According to PBEsol, brittle cleavage along a (0001) sheet of Re solutes occupying Co lattice sites in Co (space group P6<sub>3</sub>/mmc) (Γ_Re = 4.78 nm⁻² (1 per 4 primitive 2D cells), cell charge q = 0, cleaved between atomic planes spaced by 1.98 Å) (remark: not checked against measurements) has a change in work of separation per Re solute atom vs. the undoped crystal, without surface relaxation of 0.33 eV, a theoretical cohesive strength for rigid-block separation of 38.4 GPa and a relative shift of the maximum traction from the pure-crystal value of 5.9 %.